DFT results

Formula & Space group & Functional & Formation enthalpy [eV/atom] \\
\hline
Fe4Rh3Pd & P4/nmm & r2SCAN & -0.20 \\
RbFeSe$_2$ & C2/c, monoclinic & r2SCAN & -0.90 \\
CaFeRuO$_4$ & Pmmn, orthorhombic & r2SCAN+U & -1.93 \\
FeCo$_3$ & P4/mmm, tetragonal & r2SCAN & -0.10 \\
(AsF$_3$)(BF$_3$) & P2$_1$/c, monoclinic & r2SCAN+rVV10 & -2.66 \\
Mn$_2$Ni$_6$GaGe & R$\bar{3}$m, rhombohedral & revTPSS & -0.25 \\
AuSn2SiAs3 & P4/mmm & r2SCAN+rVV10 & 0.19 \\
Cs$_4$Cd$_2$GaVSe$_8$ & C2, monoclinic & r2SCAN & -1.10 \\
Ca$_3$Y$_2$Sb$_4$ & Cc, monoclinic & r2SCAN & -1.29 \\
CoGa2VTe6 & P3m1 & r2SCAN+rVV10 & -0.32 \\
BiSc$_2$O$_5$ & P2$_1$/c, monoclinic & r2SCAN+rVV10 & -2.84 \\
SrFe$_2$OS$_2$ & Pmmn, orthorhombic & r2SCAN & -1.50 \\
Sn$_3$VO$_5$ & C2/m, monoclinic & r2SCAN+U+rVV10 & -1.79 \\
Sc$_3$ZrN & R3m, rhombohedral & r2SCAN & -0.86 \\
CaLaIn$_4$ & Imm2, orthorhombic & r2SCAN & -0.60 \\
Cu$_2$TaO$_4$ & Ccc2, orthorhombic & r2SCAN & -1.77 \\
V$_3$(PO$_4$)$_2$ & C2/m, monoclinic & r2SCAN+U & -2.44 \\
V2SiO4 & Pmma & r2SCAN+U & -2.59 \\
Cu2WReO6 & R-3 & r2SCAN+U & -1.45 \\
RuV2O7 & P21/c & r2SCAN+rVV10 & -2.10 \\
LiInPo$_2$ & I$\bar{4}$2d, tetragonal & r2SCAN+rVV10 & -0.53 \\
YSc$_2$O$_4$ & Pm, monoclinic & r2SCAN & -3.62 \\
Cu$_{15}$O$_{12}$(AsO$_4$)$_2$ & P$\bar{1}$, triclinic & r2SCAN & -0.85 \\
Fe$_2$In$_3$GaO$_9$ & Cmcm, orthorhombic & r2SCAN+U+rVV10 & -1.90 \\